crystal & symmetry & case & functional & remark & result & measured \\
\hline
SiMe3(NEt2) adsorbed on hydroxylated monoclinic HfO2(-111), with 2.3 terminal OH and 2.3 bridging OH per nm² & - & molecular adsorption, coverage 0.76 nm⁻² & HSE06-D3//r2SCAN+rVV10 & not checked against measurements & binding energy to the surface (negative if bound) -1.20 eV & - \\
indium zinc oxide (amorphous, 1 In per 3 Zn) & - & Zn atom (bonded to 5 O; 3.91 Å from the defect) at an O vacancy holding one H (charge -1; as H on metal; the missing O was bonded to 1 In and 3 Zn; nearest metals In at 1.4 Å, Zn at 1.8 Å, Zn at 2.1 Å, Zn at 2.7 Å and Zn at 3.3 Å) & HSE06 on r2SCAN geometries & such values missed their lab check; a learned potential made the glass; it may ionize in a larger cell; metals trap two of the electrons, and in HSE06 such forms are almost never as stable as charge +1 & ⁶⁷Zn NQCC (C_Q) 20.4 MHz & - \\
Ni1 Si2(111) & Fm$\bar{3}$m, cubic & outer planes as cut: Si/Si/Ni/Si at depths of 0.0/1.6/2.4/3.1 Å & optB88-vdW//rev-vdW-DF2 & not checked against measurements & work function 5.22 eV & Ni1 Si2 (Fm-3m): work function 5.03 eV \\
La-substituted rutile TiO$_{2}$ with interstitial hydrogen (8-f.u. supercell, 2 La_Ti, 2 H_i) & - & stress-free P$\bar{1}$ cell, most stable ordering found, in the frame of the ideal rutile cell with a ≤ b & PBEsol on r2SCAN+rVV10 geometries & this method missed its lab check; the rutile cell is probably only metastable; the rutile cell is partly reconstructed & clamped-ion permittivity ε$_{∞}$,a 5.14; ε$_{∞}$ along b 5.31; ε$_{∞}$ along c 5.74 & - \\
amorphous InGaZnO$_{4}$ quenched at 270 K/ps & - & Ga atom (bonded to 4 O; 3.82 Å from the defect) at an O vacancy holding two H (charge 0; as two H on metals; the missing O was bonded to 2 Ga and 1 Zn; nearest metals Zn at 1.8 Å, Ga at 2.0 Å, Ga at 2.2 Å, In at 3.6 Å and Zn at 3.7 Å) & HSE06 on r2SCAN geometries & such values missed their lab check; a learned potential made the glass; includes a lasting rearrangement of the glass & ⁷¹Ga QCC (C_Q) -4.4 MHz & - \\
amorphous Al2O3 with 7.2 OH per nm² & - & HfCl4 adsorbed on a full inhibitor layer of butylphosphonic acid (bound by BuPO3H2 + OH* → PC4H10O3* + H2O; 5.4 per nm²), 1.11 nm² cell, gas at 10 Pa & transition-state theory on rev-vdW-DF2//r2SCAN+rVV10 & not checked against measurements; one patch of a glass that a learned potential made; the reference layer relaxed to a lower form; the slab has a lower form; with estimated vibrations & log₁₀ of the equilibrium fractional surface coverage of the undissociated molecule at 250 °C, reactions excluded -10.0 & - \\
a-SiO$_{2}$ slab with 4.1 surface OH per nm² & - & reaction O-H* + HfI4 → O-HfI3* + HI at a full inhibitor layer of bis(dimethylamino)dimethylsilane (bound by SiMe2(NMe2)2 + H* → SiC4H12N* + C2H7N; 2.1 per nm²), less one molecule per cell,, 1.45 nm² supercell, gas pressure 10 Pa & transition-state theory on r2SCAN+rVV10 & not checked against measurements; an unconfirmed saddle; one patch of a glass that a learned potential made; the reference layer relaxed to a lower form; the separated products may be too high; the slab has a lower form; with estimated vibrations & log10 of the net turnover frequency in s⁻¹ at 150 °C, neglecting competing reactions 1.9; log10 of the net turnover frequency in s⁻¹ at 250 °C, neglecting competing reactions 1.2; log10 of the net turnover frequency in s⁻¹ at 350 °C, neglecting competing reactions 0.8 & - \\
(2×1) Si$_{0.5}$Ge$_{0.5}$(100) with one hydrogen atom chemisorbed on each atom of the surface dimers & - & etch step (*Ge)(*GeH)(*Si)Si(OH) + H2O(g) + H2O(g) → (*Ge)(*GeH)Si(OH)2 + *SiH + H2O(g) (H2O breaking the Si-Si back bond, with a second H2O as the proton's relay), 1.22 nm² surface cell, reaction at Si breaking its 2.36 Å bond, initial-state bond distances 1.66 Å (O), 2.36 Å (Si), 2.41 Å (Ge) and 2.47 Å (Ge) & r2SCAN+rVV10 & one random arrangement of the alloy & ZPE correction to the activation energy from the adsorbed state -0.11 eV; ZPE correction to E$_{TS}$ (referenced to the separated reactants) 0.08 eV; zero-point energy correction to the co-adsorption energy of the two reactant molecules 0.19 eV; zero-point correction ΔE$_{ZPE}$ to the energy of reaction from isolated reactants to isolated products 0.02 eV & - \\
wurtzite BeO & - & vacancy–B complex (V$_{Be}$–B$_{Be}$), charge +1, C1 symmetry, atom: the defect's B, with 4 O as neighbours & r2SCAN & - & largest wavenumber from the one-atom partial Hessian (rest of the lattice frozen) 943 cm^-1; middle principal Einstein frequency of the atom with the rest of the lattice held fixed 791 cm^-1; Einstein wavenumber along the softest principal axis (all other atoms fixed) 758 cm^-1 & - \\
the first transition state in the aqueous oxidation of the Ge-Si bond of GeH3-SiH3 (a cluster model of SiGe) by H2O2 & - & 3 further explicit waters, etchant at 1 mol/L, multistep oxidation; at this point: Si-O forms and 2 H transfers & ωB97M-V/SMD//B3LYP-D4 & - & Wiberg index of the scissile Ge–Si bond to the leaving group 0.94; IAO partial charge of the central Ge 0.17 e; IAO-derived partial atomic charge on the Si being displaced 0.53 e & - \\
gaseous Mo(iPrCp)⁻ & - & septet, anion of: (isopropylcyclopentadienyl)molybdenum & PBE0-D3(BJ)//ωB97X-D3(BJ) & the singlet is spin-contaminated, so the true gap may differ much & electronic energy of the singlet relative to the septet 0.71 eV & - \\
InGaZnO$_{4}$ (space group R3m) doped with 1.4×10²¹ cm⁻³ Sn on 11.1% of the In sites & - & crystalline, separate Ga and Zn layers, periodic dopants (q = 0), undoped r2SCAN cell, w/o SOC & r2SCAN & the same calculation in HSE06 missed its lab check & Drude effective mass in the c direction of the dopant-free host with the same number of electrons in rigid bands 0.519 m₀; optical effective mass normal to c of the undoped host at the same electron density in the rigid-band approximation 0.444 m₀ & - \\
an isolated pair of neutral Sc and Sn atoms & - & lowest electronic state found, spin-unrestricted & scalar-relativistic r2SCAN & - & ⟨S²⟩(R = 2 Å) 0.78; ⟨S²⟩(R = 2.2 Å) 0.84; ⟨S²⟩(R = 2.4 Å) 1.13 & - \\
EI fragmentation Mo(CO)₂(N₂) + e⁻ → [N₂]⁺ + Mo(CO)₂ + 2e⁻ (gas phase) & - & - & PBE0-D3(BJ)//ωB97X-D3(BJ) & not checked against measurements; a ground state's spin is unsure & minimum energy thermochemically required for the reaction at 0 K 17.11 eV & - \\
the gas-phase protolysis Ir(CH2CHCH2)(CO)3 + HCOOH → Ir(HCOO)(CO)3 + CH3CHCH2 & - & - & r2SCAN-D4//ωB97X-D3(BJ) & the same calculation in ωB97M-V missed its lab check on activation energies & H(TS) − H(separated reactants) at 298 K on the singlet (S = 0) surface 71.1 kJ/mol & - \\
one Cu atom adsorbed on bare NiSi(010) (Pnma, b < a and b < c) & - & - & r2SCAN+rVV10 & the thin slab distorts; the surface is metastable, as it has a lower form & d$_{TS}$(ad–Si), shortest, lowest-barrier hop 2.19 Å; h$_{TS}$ of the easiest hop (zero at the clean surface's outermost atom) 1.14 Å; Bader charge at the transition state of the lowest-barrier hop -0.09 e; unsigned Hirshfeld spin moment of the adatom in the transition state for the easiest hop 0.00 Bohr magnetons & - \\
gaseous MoSF4 & - & name: tetrafluorosulfidomolybdenum & ωB97M-V//ωB97X-D3(BJ) & not checked against measurements & vertical ionization energy 11.94 eV; vertical electron affinity (VEA) 2.83 eV; adiabatic EA 3.34 eV; anion vertical electron detachment energy (VEDE) 3.73 eV & - \\
amorphous 1:1:4 indium-gallium-zinc oxide & - & Zn atom (neighbours O at 1.92, 2.04, 2.08 and 2.11 Å; nearest metal Zn at 2.76 Å; 1.85 Å from the defect) at an O vacancy (charge +1; the missing O was bonded to 4 Zn; nearest metals Zn at 1.8 Å, Zn at 1.9 Å, Zn at 2.0 Å, Zn at 3.0 Å and Zn at 3.3 Å) & r2SCAN & a learned potential made the glass; it may ionize in a larger cell; this form is never the stable one in HSE06 & s-projected atomic spin population (PAW sphere) 0.006 electrons; atomic p spin population (PAW sphere) 0.007 electrons; spin-up minus spin-down d occupation in the atom's PAW sphere 0.010 electrons & - \\
CH$_{2}$C(O)CHC(CH$_{2}$)O* + O* -> CH$_{2}$C(O)CHC(CH)O* + OH* on Ru (10$\bar{1}$1) & - & - & rev-vdW-DF2 & - & C-H bond length in the transition state (breaking bond) 1.57 Å; H–O distance in the transition state, forming bond 1.12 Å; TS imaginary mode frequency with a frozen slab (absolute value) 938 cm^-1; net charge on the adsorbate at the saddle point (Bader partitioning) -1.82 e; change in forward activation energy on including zero-point energy -0.16 eV & - \\
bare silicon (001) wafer surface, 2×1 reconstructed & - & reaction Si3H8(g) → Si3H7* + H* (dissociative adsorption) at the two atoms of one dimer (bare Si and bare Si), surface cell area 2.36 nm² & transition-state theory on HSE06-D3(BJ)//r2SCAN+rVV10 & r2SCAN+rVV10 missed its lab check on barriers; a lower path may exist & log10 of the rate constant in s⁻¹ from the adsorbed state at 1000 °C 10.8 & - \\
an isolated pair of neutral Si and Te atoms & - & lowest electronic state found, head-on collision, by centre-of-mass energy & scalar-relativistic r2SCAN & not checked against measurements & apsis of the collision at 1 eV 1.758 Å; apsis of the collision at 3 eV 1.700 Å; apsis of the collision at 10 eV 1.563 Å; apsis of the collision at 30 eV 1.350 Å; apsis of the collision at 100 eV 1.051 Å; apsis of the collision at 300 eV 0.801 Å & - \\
gaseous Bi(NH2) & - & name: amidobismuth & B2GP-PLYP-D3(BJ)//ωB97X-D3(BJ) & not checked against measurements & vertical ionization energy 7.40 eV; adiabatic ionization energy 7.27 eV; vertical electron affinity (VEA) 0.80 eV; adiabatic EA 0.93 eV; anion vertical electron detachment energy (VEDE) 0.93 eV & - \\
Cu & Fm-3m & C migration by the interstitial mechanism & r2SCAN+rVV10 + harmonic transition-state theory on rescaled r2SCAN geometries and vibrations & the same calculation in r2SCAN missed its lab check on diffusivities & log₁₀ D (D in m²/s) at 100 °C -21.6; log₁₀ D (D in m²/s) at 400 °C -14.5; log₁₀ D (D in m²/s) at 800 °C -11.2; apparent activation energy of the diffusion coefficient at 400 °C 1.19 eV; common logarithm of the diffusion frequency factor D₀ in m²/s at 400 °C -5.6 & - \\
WCl$_{6}$* + B* -> WCl$_{5}$* + BCl* on W (110) & - & - & optB88-vdW//rev-vdW-DF2 & this method puts whole depositions too far uphill & reaction energy E$_{rxn}$, non-interacting separate adsorbates -3.22 eV & - \\
gas-phase reaction BH2(vinyl) → BH2 + vinyl & - & - & PBE0-D3(BJ) & not checked against measurements & ΔH$_{diss}$(298 K) of the bond 481.8 kJ/mol; reaction entropy at a temperature of 298 K and a pressure of 1 bar 163 J/(mol K) & - \\
reaction Al(Me-amd)(CH3)* → Al(Me-amd)* + CH3* on Al-terminated θ-CuAl2(001) precovered with 8.2 N per nm² & - & 1.46 nm² cell, Me-amd: N,N'-dimethylacetamidinate & RPBE//rev-vdW-DF2 & the saddle has no imaginary mode on a rigid slab; the surface itself rearranges; the search may have missed a lower arrangement of the layer; may include a further rebuilding of the surface; it binds differently on the clean surface & E$_{TS}$(covered) − E$_{TS}$(clean), both relative to the gas phase 0.59 eV & - \\
clean GaN(0001)-(2×2) surface with Ga adatoms & - & reaction PH3(g) → PH2* + H* (dissociative adsorption; PH2 goes to the Ga rest atom and H to the Ga adatom) at an adatom and the nearest rest atom (bare Ga and bare Ga), surface cell area 1.05 nm² & r2SCAN+rVV10 & not checked against measurements & adsorption energy prior to reaction, negative for binding -1.30 eV; E(product) − E(separated reactants) -1.66 eV & - \\
Ta(110) (clean surface) & - & ordered monolayer of the thiol C2H6S (R-SH → RS* + ½ H2, R = ethyl), 2-molecule cell, 5.21 molecules/nm² & optB88-vdW on rev-vdW-DF2 geometries & not checked against measurements; noisy by about 0.05 eV & work function Φ of the uncoated substrate 4.99 eV & - \\
Mg-alloyed SrHfO$_{3}$ perovskite with 1 Mg on the Sr sublattice per 8 formula units & - & stress-free, space group Pm, pseudocubic axes a ≤ b ≤ c, single domain at 0 K and fixed strain & LDA & the same calculation in r2SCAN+rVV10 missed its lab check & smallest principal component of the static permittivity tensor 22.9; second-largest eigenvalue of the total (electronic + ionic) dielectric tensor 25.8; highest principal value of the static permittivity tensor 27.8 & - \\
O-covered Ir(111) (0.25 ML, fcc sites, 2×2) & - & F atom (bonded to B; one of 2 alike) of intact adsorbed BF3, 0.98 nm⁻² coverage & RPBE ΔSCF on r2SCAN+rVV10 geometries & its lab check passed, but had no case like this; a bond of the surface opens & F 1s core-level binding energy (CLBE, Fermi-level reference, aligned to one measured peak) 684.69 eV & - \\
As1 Ga1 & F$\bar{4}$3m, cubic & As primary knock-on atom (PKA), 144-atom simulation box at 0 K, one trajectory at recoil energy 17.2 eV, 4 bonded Ga neighbours, knock-on along [0.32 -0.48 1] at 26° to the direction towards one of them, Ga atom 2.2 Å forward along the recoil axis and 1.1 Å off it & r2SCAN molecular dynamics & - & E$_{kin}$ of the PKA at 59.69 fs 2.35 eV; E$_{kin}$ of the PKA at 90.6 fs 0.39 eV; E$_{kin}$ of the PKA at 137.38 fs 0.07 eV; E$_{kin}$ of the PKA at 204.88 fs 0.04 eV; E$_{kin}$ of the PKA at 302.38 fs 0.10 eV; E$_{kin}$ of the PKA at 452.38 fs 0.47 eV & - \\
gaseous tris(methylcyclopentadienyl)yttrium (Y(MeCp)3) & - & Y atom (bonded to 15 C), molecule in isolation & r2SCAN ΔSCF on r2SCAN+rVV10 geometries & its lab check passed, but lacked some of these elements; its calibration, in a metal, may not carry over; less sure for a transition metal in a compound & Y 3d5/2 CEBE (vs. vacuum, calibrated to one measured line) 162.35 eV & - \\